Computed values

DFT-r2SCAN predicts that SnSi6 (P21/m) has an E_coh of 4.43 eV per atom.
DFT-r2SCAN predicts that Ta3TiC (Pm, monoclinic) has an E_coh of 7.59 eV per atom and a Fermi-level density of states of 0.815 per eV per atom.
r2SCAN+rVV10 predicts that HgZn2In4Se9 (P1) has an E_coh of 3.11 eV per atom.
DFT-r2SCAN predicts that In2Ag5La (C2/m, monoclinic) has an E_coh of 3.13 eV per atom.